Formula  Space group  Functional  ρλ product along the least favorable axis [×10⁻¹⁶ Ω m²]
La₄BiNSe₂  Cmcm, #63  r²SCAN+rVV10  75.1
intermetallic Y₃AuSn₃  C2/m, #12  r2SCAN meta-GGA  60.5
manganese gallium germanide (MnGaGe)  P4/nmm, #129  r2SCAN meta-GGA  14.4
barium gold phosphide (BaAuP)  P6₃/mmc, #194  r²SCAN+rVV10  305